Computed values

Formula & Case & Method & Remark & Result \\
\hline
isolated system of one neutral iodine atom and one neutral osmium atom & for the lowest-energy unrestricted determinant found & scalar-relativistic r2SCAN & - & net number of unpaired electrons at 0.4 Å 1; net number of unpaired electrons at 0.45 Å 1; net number of unpaired electrons at 0.5 Å 1; net number of unpaired electrons at 0.7 Å 1; net number of unpaired electrons at 0.8 Å 1; net number of unpaired electrons at 0.9 Å 1 \\
isolated system of one neutral krypton atom and one neutral tellurium atom & for the lowest-energy unrestricted determinant found & scalar-relativistic r2SCAN & - & net number of unpaired electrons at 0.7 Å 0.00; net number of unpaired electrons at 0.8 Å 0.00; net number of unpaired electrons at 0.9 Å 0.00; net number of unpaired electrons at 1 Å 0.00; net number of unpaired electrons at 1.1 Å 0.00; net number of unpaired electrons at 1.2 Å 0.00 \\
isolated system of one neutral yttrium atom and one neutral indium atom & for the lowest-energy unrestricted determinant found & scalar-relativistic r2SCAN & - & net number of unpaired electrons at 2.2 Å 2 \\
isolated system of one neutral magnesium atom and one neutral strontium atom & for the lowest-energy unrestricted determinant found & scalar-relativistic PBE0 & unlike r2SCAN's & net number of unpaired electrons at 0.7 Å 2; net number of unpaired electrons at 0.8 Å 2; net number of unpaired electrons at 0.9 Å 2; net number of unpaired electrons at 1 Å 2; net number of unpaired electrons at 2.8 Å 0.00 \\
isolated system of one neutral krypton atom and one neutral rhodium atom & for the lowest-energy unrestricted determinant found & scalar-relativistic r2SCAN & - & net number of unpaired electrons at 2.4 Å 1; net number of unpaired electrons at 2.6 Å 3; net number of unpaired electrons at 2.8 Å 3; net number of unpaired electrons at 3 Å 3 \\
isolated system of one neutral germanium atom and one neutral lutetium atom & for the lowest-energy unrestricted determinant found & scalar-relativistic Hartree-Fock & unlike r2SCAN's & net number of unpaired electrons at 0.4 Å 3; net number of unpaired electrons at 0.8 Å 3; net number of unpaired electrons at 2.2 Å 3 \\
isolated system of one neutral helium atom and one neutral calcium atom & for the lowest-energy unrestricted determinant found & scalar-relativistic r2SCAN & - & net number of unpaired electrons at 0.25 Å 2; net number of unpaired electrons at 0.3 Å 2; net number of unpaired electrons at 0.35 Å 2; net number of unpaired electrons at 0.4 Å 2; net number of unpaired electrons at 0.45 Å 2; net number of unpaired electrons at 0.5 Å 2 \\
isolated system of one neutral gallium atom and one neutral iridium atom & for the lowest-energy unrestricted determinant found & scalar-relativistic r2SCAN & - & net number of unpaired electrons at 0.35 Å 2; net number of unpaired electrons at 0.4 Å 2; net number of unpaired electrons at 0.45 Å 2; net number of unpaired electrons at 0.5 Å 0.00; net number of unpaired electrons at 0.6 Å 0.00; net number of unpaired electrons at 0.7 Å 0.00 \\
isolated system of one neutral iron atom and one neutral antimony atom & for the lowest-energy unrestricted determinant found & scalar-relativistic LDA & unlike r2SCAN's & net number of unpaired electrons at 0.6 Å 1; net number of unpaired electrons at 1 Å 1; net number of unpaired electrons at 1.3 Å 1; net number of unpaired electrons at 1.4 Å 1; net number of unpaired electrons at 1.8 Å 1; net number of unpaired electrons at 2 Å 3 \\
isolated system of one neutral beryllium atom and one neutral sulfur atom & for the lowest-energy unrestricted determinant found & scalar-relativistic r2SCAN & - & net number of unpaired electrons at 1.3 Å 0.00; net number of unpaired electrons at 1.4 Å 0.00; net number of unpaired electrons at 1.5 Å 0.00 \\
isolated system of one neutral scandium atom and one neutral tin atom & for the lowest-energy unrestricted determinant found & scalar-relativistic r2SCAN & - & net number of unpaired electrons at 0.3 Å 1; net number of unpaired electrons at 0.35 Å 3; net number of unpaired electrons at 0.4 Å 3; net number of unpaired electrons at 0.45 Å 3; net number of unpaired electrons at 0.5 Å 3; net number of unpaired electrons at 0.6 Å 3 \\
system of two uncharged Xe atoms in free space & for the lowest-energy unrestricted determinant found & scalar-relativistic r2SCAN & - & net number of unpaired electrons at 0.9 Å 2; net number of unpaired electrons at 1 Å 2; net number of unpaired electrons at 1.1 Å 2; net number of unpaired electrons at 1.2 Å 2; net number of unpaired electrons at 1.3 Å 2; net number of unpaired electrons at 1.4 Å 2 \\
isolated system of one neutral hydrogen atom and one neutral iridium atom & for the lowest-energy unrestricted determinant found & scalar-relativistic ωB97M-V & unlike r2SCAN's & net number of unpaired electrons at 0.6 Å 2; net number of unpaired electrons at 0.7 Å 2; net number of unpaired electrons at 0.8 Å 2 \\
isolated system of one neutral boron atom and one neutral osmium atom & for the lowest-energy unrestricted determinant found & scalar-relativistic MP2 & unlike r2SCAN's & net number of unpaired electrons at 1.5 Å 1 \\
an isolated pair of neutral Cl and Co atoms & lowest electronic state found, spin-unrestricted & scalar-relativistic r2SCAN & - & net number of unpaired electrons at 1.8 Å 2 \\
an isolated pair of neutral Al and Cl atoms & lowest electronic state found, spin-unrestricted & scalar-relativistic r2SCAN & - & net number of unpaired electrons at 0.4 Å 2; net number of unpaired electrons at 0.45 Å 2; net number of unpaired electrons at 0.5 Å 2; net number of unpaired electrons at 0.6 Å 2; net number of unpaired electrons at 0.7 Å 0.00; net number of unpaired electrons at 0.8 Å 0.00 \\
isolated system of one neutral magnesium atom and one neutral sulfur atom & for the lowest-energy unrestricted determinant found & scalar-relativistic PBE0 & unlike r2SCAN's & net number of unpaired electrons at 0.125 Å 2; net number of unpaired electrons at 0.15 Å 2; net number of unpaired electrons at 0.3 Å 2 \\
isolated system of one neutral nickel atom and one neutral lead atom & for the lowest-energy unrestricted determinant found & scalar-relativistic ωB97M-V & unlike r2SCAN's & net number of unpaired electrons at 2.2 Å 2 \\
isolated system of one neutral lithium atom and one neutral zirconium atom & for the lowest-energy unrestricted determinant found & scalar-relativistic r2SCAN & - & net number of unpaired electrons at 2 Å 5; net number of unpaired electrons at 2.2 Å 3; net number of unpaired electrons at 2.4 Å 3 \\
isolated system of one neutral calcium atom and one neutral cadmium atom & for the lowest-energy unrestricted determinant found & scalar-relativistic r2SCAN & - & net number of unpaired electrons at 0.6 Å 2; net number of unpaired electrons at 0.7 Å 2; net number of unpaired electrons at 0.8 Å 2; net number of unpaired electrons at 0.9 Å 2; net number of unpaired electrons at 1 Å 2; net number of unpaired electrons at 1.1 Å 2 \\
isolated system of one neutral helium atom and one neutral palladium atom & for the lowest-energy unrestricted determinant found & scalar-relativistic r2SCAN & - & net number of unpaired electrons at 0.7 Å 0.00; net number of unpaired electrons at 0.8 Å 0.00; net number of unpaired electrons at 0.9 Å 0.00; net number of unpaired electrons at 1 Å 0.00; net number of unpaired electrons at 1.1 Å 0.00; net number of unpaired electrons at 1.2 Å 0.00 \\
isolated system of one neutral nickel atom and one neutral silver atom & for the lowest-energy unrestricted determinant found & scalar-relativistic r2SCAN & - & net number of unpaired electrons at 2.2 Å 1 \\
isolated system of one neutral vanadium atom and one neutral osmium atom & for the lowest-energy unrestricted determinant found & scalar-relativistic r2SCAN & - & net number of unpaired electrons at 1.3 Å 1; net number of unpaired electrons at 1.4 Å 1; net number of unpaired electrons at 1.5 Å 1; net number of unpaired electrons at 1.6 Å 1 \\
isolated system of one neutral selenium atom and one neutral lutetium atom & for the lowest-energy unrestricted determinant found & scalar-relativistic r2SCAN & - & net number of unpaired electrons at 0.8 Å 1; net number of unpaired electrons at 0.9 Å 3; net number of unpaired electrons at 1 Å 3; net number of unpaired electrons at 1.1 Å 3; net number of unpaired electrons at 1.2 Å 1; net number of unpaired electrons at 1.4 Å 1 \\